| crystal | symmetry | case | functional | remark | surface energy [J/m2] |
|---|---|---|---|---|---|
| Ag₆Al₈S₁₅ | F23 | (100) face | r2SCAN+rVV10 | may be polar | 0.45 |
| Mg₁₃Cu₁₅Be₅ | P3m1 | (0001) face | DFT (PBEsol) | - | 0.87 |
| Al2CS | Pna21 | (210) surface | r2SCAN meta-GGA | - | 1.49 |
| Ba₂BiAlO₆ | Fm3̄m | (100) face | r2SCAN+rVV10 | - | 1.07 |
| Ag₈NbP₇N₁₆ | P4̄ | (111) face | r2SCAN meta-GGA | may be polar | 1.43 |
| Hf₂Zr₂N₅H | C2 | (301̄) face | DFT (PBEsol) | - | 1.41 |
| Ge2ON2 | Imm2 | (101) surface | r2SCAN+rVV10 | - | 1.98 |
| Zn₂AuInS₄ | R3̄m | (101̄4) face | r2SCAN meta-GGA | - | 0.48 |
| CsIn₈As₇Te₂ | P4̄m2 | (001) face | r2SCAN meta-GGA | may be polar | 0.68 |
| Ac2B15 | R-3m | (0001) surface | r2SCAN meta-GGA | - | 1.69 |
| Si₇O₄N₂ | P2₁ | (111) face | r2SCAN meta-GGA | - | 1.75 |
| Mg₂CdTeSe₂ | Cmc2₁ | (310) face | r2SCAN+rVV10 | - | 0.47 |
| ordered RhIn₀.₅Al₀.₅ | P4/mmm | (103) face | r2SCAN meta-GGA | - | 1.66 |
| Ni₄Pt₅ | C2/m | (310) face | r2SCAN meta-GGA | - | 1.72 |
| WB₄ | R3̄m | (101̄1) face | r2SCAN+rVV10 | - | 2.75 |
| KBa₃CaB₃N₆ | R3̄m | (112̄0) face | r2SCAN meta-GGA | may be polar | 0.97 |
| Zr2O3Se | P21 | (111) surface | r2SCAN meta-GGA | - | 0.77 |
| Ga₂AlN₃ | Cmc2₁ | (100) face | r2SCAN+rVV10 | - | 2.21 |
| Pt₄InSn₃ | P6₃/mmc | (213̄0) face | r2SCAN meta-GGA | - | 1.15 |
| MgCrO₄ | P3₁21 | (101̄2) face, NSP calculation | r2SCAN meta-GGA | - | 0.48 |
| CoZr2N2Se2 | R-3m | (0001) surface | r2SCAN meta-GGA | may be polar | 0.86 |
| Mo3C2 | Cmcm | (130) surface | r2SCAN meta-GGA | - | 2.08 |
| InGa₃Se₅ | I2₁2₁2₁ | (010) face | r2SCAN+rVV10 | may be polar | 0.62 |
| RbScO₂ | I4̄2d | (111) face | r2SCAN meta-GGA | - | 1.02 |